When NbRhPtCu (I-4m2) is calculated with DFT (PBEsol), the min. optical phonon freq. at Γ (imag. as negative) is 147.8 cm^-1, the phonon-induced electrical resistivity parallel to the basal plane at 300 K is 11.61 μΩ-cm, the 300 K lattice-scattering resistivity along c is 6.850 μΩ-cm, the λep is 0.213 and the electron mean free path at 300 K is 12.15 nm.

We ran DFT (r2SCAN) on Al4C2SSe (I-4) (+3.6% shear strain between [100] and [001]) and found that its mean nearest-neighbour distance is 2.071 Å, its shortest Se–X distance (X in the first shell) is 2.447 Å and its longest Se–X distance (X = first-shell neighbor) is 2.488 Å.

We ran DFT (PBEsol) on Au2AgNiIn2 (C2) (remark: without LO-TO splitting) and found that its highest phonon wavenumber at q = 0 (without LO–TO splitting) is 233 cm^-1.

We ran DFT (PBEsol) on cubic ScPdAg4 intermetallic (F-43m) (remark: without LO-TO splitting) and found that its highest phonon wavenumber at q = 0 (without LO–TO splitting) is 307 cm^-1.

We ran DFT (PBEsol) on SrFI (P4/nmm) and found that its min. optical phonon freq. at Γ (imag. as negative) is 57.27 cm^-1, its mean high-frequency relative permittivity is 3.645, its mean long-wavelength refractive index is 1.909 and its birefringence (ne − no) is -0.097.

When Li2YAlSe2S2 (C2) is calculated with hybrid DFT (HSE06) (remark: without LO-TO splitting), the highest phonon wavenumber at q = 0 (without LO–TO splitting) is 423 cm^-1.

We ran DFT (r2SCAN) on orthorhombic CsRbSbF5 (Amm2) (+1.6% isotropic strain within the (100) plane) and found that its min. optical phonon freq. at Γ (imag. as negative) is 27.19 cm^-1, its mean high-frequency relative permittivity is 2.334 and its mean long-wavelength refractive index is 1.528.

We ran DFT (PBEsol) on Sr2PtAu (Amm2) and found that its cell volume per atom is 26.9 Å³/atom.

We ran hybrid DFT (HSE06) on hexagonal zirconium gallium tin nitride (Zr4GaSnN2) (P-6m2) and found that its density of states within about 0.2 eV of the Fermi energy is 0.374 states/eV per atom.

We ran SevenNet-l3i5 (machine-learned potential) on tetragonal LiBSiS4 (I-4) (remark: without LO-TO splitting) and found that its highest phonon wavenumber at q = 0 (without LO–TO splitting) is 611 cm^-1.

We ran LAK on orthorhombic Rb2NaAgTiS4 (C222) and found that its cell volume per atom is 28.9 Å³/atom.

We ran DFT (PBEsol) on tetragonal TaNbSn intermetallic (I4mm) and found that its Debye temperature from elastic wave velocities is 344.7 K.